{"compound": "SrAu3Sn3", "space_group": "Pmmn", "system": "(001) surface, 9.5 Å film", "method": "HSEsol", "work function Φ [eV]": 4.45}
{"compound": "(010)-oriented AgFe₂S₃ surface", "space_group": "No. 14", "system": "9.2 Å film", "method": "DFT (PBEsol)", "remark": "doubtful", "net spin moment [μB per atom]": 0.00}
{"compound": "(010)-oriented W₅V₄ surface", "space_group": "No. 12", "system": "6.5 Å film", "method": "HSE06 hybrid DFT", "calculated electronic band gap [eV]": 0.00}
{"compound": "Sc5Pd2Au", "space_group": "I4/mcm", "system": "Zr substituting for Sc (12-fold site), 1 in 20", "method": "r2SCAN meta-GGA", "lattice constant a [Å]": 7.257, "lattice parameter c [Å]": 12.27, "mean distance between the dopant and its 12 nearest neighbours [Å]": 3.150, "volumetric strain based on volume per atom [%]": -0.051}
{"compound": "Ni₃GeSi₂", "space_group": "No. 11", "method": "r2SCAN meta-GGA", "formation energy per atom [eV per atom]": -0.31}
{"compound": "AgCuB₂C₈N₈", "space_group": "No. 216", "method": "HSE06 hybrid DFT", "remark": "doubtful: the cell and its end members may not have kept one structure", "excess enthalpy over a mechanical mixture of P-43m CuBC₄N₄ and P-43m AgBC₄N₄ [meV/atom]": 19.93}
{"compound": "D019 WIr3", "space_group": "P63/mmc", "method": "r2SCAN+D3(BJ)-ATM", "density of states within about 0.4 eV of the Fermi energy [states/eV per atom]": 0.533}
{"compound": "AuYMg₂", "space_group": "No. 216", "system": "neutral Mg-on-Y antisite, 32-atom cell, from the pure elements", "method": "r2SCAN meta-GGA", "ΔEf [eV]": 1.21}